Calculated properties

EuBa₃Br₄F₄ (space group P4mm, no. 99) was studied in r²SCAN+rVV10, where its minimum Eu–F interatomic distance equals 2.55 Å, its minimum Ba–F interatomic distance equals 2.64 Å, its minimum Eu–Br interatomic distance equals 3.23 Å, its minimum Br–F interatomic distance equals 3.24 Å and its minimum Ba–Br interatomic distance equals 3.35 Å.
TaRh2Cu (space group Fm-3m) was studied in DFT-r2SCAN, where its Bader partial charge averaged over Ta sites equals 1.55 e, its Bader partial charge averaged over Rh sites equals -0.79 e and its Bader partial charge averaged over Cu sites equals 0.04 e.